Calculated properties

[DD-RSH-CAM] tetragonal BaTiO3 (space group P4mm), lanthanum substituting for titanium (remark: further charges may be stable; By its imaginary polar vibration the perfect crystal would distort at 0 K, and these numbers are for the undistorted form): E(0/−) - E_VBM = 1.06 eV, E_CBM - E(0/−) = 3.28 eV
[r²SCAN] cubic diamond (C), nitrogen–vacancy complex (N_C–V_C): E(+/0) - E_VBM = 0.46 eV, E(0/−) - E_VBM = 2.13 eV, E(−/2−) - E_VBM = 4.30 eV
[HSE] spinel CdSc2Se4, samarium substituting for cadmium (remark: 4f levels left out): E(+/0) - E_VBM = 1.34 eV, E_CBM - E(+/0) = 0.01 eV
[r2SCAN with HSE06 band edges] Y3Au3Sb4 (space group I-43d), interstitial Sb (remark: further charges may be stable): E(+/0) - E_VBM = 0.96 eV, E_CBM - E(+/0) = 0.01 eV
[DD-RSH-CAM] monoclinic GaSe (space group C2/m), fluorine substituting for selenium, atomic position 4i: 0.34, 0, 0.94 (remark: further charges may be stable): E(+/−) - E_VBM = 1.57 eV, E_CBM - E(+/−) = 0.95 eV
[r2SCAN with HSE06 band edges] Sr2Al2O5 (space group Ima2), Ti on Al's site, site 4a at 0 0 0.5 (remark: further charges may be stable): E(+/0) - E_VBM = 3.41 eV, E_CBM - E(+/0) = 1.16 eV, E(0/−) - E_VBM = 4.47 eV, E_CBM - E(0/−) = 0.10 eV
[r2SCAN with HSE06 band edges] Cd2SnGeP4 (space group I-4), O on P's site (remark: further charges may be stable): E(+/−) - E_VBM = 0.86 eV, E_CBM - E(+/−) = 0.54 eV
[r2SCAN with HSE06 band edges] cubic IrSbTe (space group P213), fluorine substituting for tellurium (remark: further charges may be stable): E(+/0) - E_VBM = 1.23 eV, E_CBM - E(+/0) = 0.03 eV
[HSE] GaAs, silicon–vacancy complex (Si_As–V_Ga) (remark: Si_As–v_Ga can rearrange into a lower defect): E(2−/3−) - E_VBM = 1.13 eV, E_CBM - E(2−/3−) = 0.22 eV
[HSE] monoclinic HfO2 (space group P21/c), indium–copper complex (In_Hf–Cu_i): E(2+/+) - E_VBM = 0.85 eV, E_CBM - E(2+/+) = 4.84 eV, E(+/0) - E_VBM = 2.78 eV, E_CBM - E(+/0) = 2.90 eV
[r2SCAN with HSE06 band edges] scheelite SrWO4 (space group I41/a), W vacancy: E(2+/+) - E_VBM = 1.37 eV, E_CBM - E(2+/+) = 4.67 eV, E(−/3−) - E_VBM = 3.60 eV, E_CBM - E(−/3−) = 2.44 eV
[HSE] monoclinic Ag4CdSi2S7 (space group Cc), cobalt substituting for cadmium: E(0/−) - E_VBM = 2.05 eV, E_CBM - E(0/−) = 0.33 eV
[r2SCAN with HSE06 band edges] rhombohedral ordered In1.5Ga0.5O3 (space group R-3), fluorine substituting for oxygen, frac. coords [0.02, 0.2, 0.4], Wyckoff symbol 18f: E(+/0) - E_VBM = 2.97 eV, E_CBM - E(+/0) = 0.02 eV
[r2SCAN with HSE06 band edges] Ti2FePtSb2 (space group I-42d), O on Sb's site: E(+/0) - E_VBM = 0.73 eV, E_CBM - E(+/0) = 0.87 eV
[HSE] monoclinic Cd2(SO4)(OH)2 (space group C2/c), vanadium substituting for cadmium: E(2+/+) - E_VBM = 0.80 eV, E_CBM - E(2+/+) = 3.77 eV, E(+/0) - E_VBM = 3.33 eV, E_CBM - E(+/0) = 1.25 eV
[r2SCAN+rVV10 with HSE06 band edges] orthorhombic Cs2Te2 (space group Pbam), tellurium vacancy: E(0/−) - E_VBM = 1.41 eV, E_CBM - E(0/−) = 0.42 eV, E(−/2−) - E_VBM = 1.75 eV, E_CBM - E(−/2−) = 0.08 eV